PtPd₄Cu₄ (space group I4/mmm, tetragonal)
functional: r2SCAN+SOC
density of states within about 0.2 eV of the Fermi energy: 0.734 states/eV per atom

CsNaPo (space group P4/nmm, tetragonal), (100) surface, 10.7-Å-thick slab
functional: HSE06
ionization potential (IP): 3.92 eV

silver trifluoride (space group Pnma, orthorhombic), (001) surface, 8.4-Å-thick slab
functional: WC
calculated band gap Eg: 0.00 eV

Mg₃HfAu₄ (space group P4/mmm, tetragonal), Cd(Mg) (site 1 of 2), 1/12 substitution
functional: PBEsol
substitutional energy: 0.75 eV